Calculated properties

Calculations on Ti₂AuN MAX phase with DFT-PBEsol yield a magnetic moment of 0.0 μB per atom. With r²SCAN+U+rVV10, we obtain for tetragonal Cs<sub>2</sub>MnF<sub>5</sub> (space group P4/mmm) a magnetic moment of 0.0 μB per atom. Calculations on tetragonal uranium oxysulphide (space group P4/nmm) with DFT-r2SCAN yield a magnetic moment of 0.0 μB per atom. With DFT-PBE, we obtain for tetragonal BaMnSb<sub>2</sub> (space group I4/mmm) a magnetic moment of 0.0 μB per atom. Calculations on tetragonal Tl<sub>7</sub>Fe<sub>2</sub>O<sub>2</sub>Cl<sub>8</sub> (space group P4/mmm) with DFT-r2SCAN yield a magnetic moment of 0.0 μB per atom. With DFT-r2SCAN, we obtain for ZrMnNi4 (space group F-43m) a magnetic moment of 0.9 μB per atom. Calculations on triclinic Bi<sub>2</sub>CoFeO<sub>6</sub> (space group P1) with r²SCAN+U yield a magnetic moment of 0.2 μB per atom. With r²SCAN+U, we obtain for rhombohedral MnFeNbO<sub>6</sub> (space group R3) a magnetic moment of 0.2 μB per atom.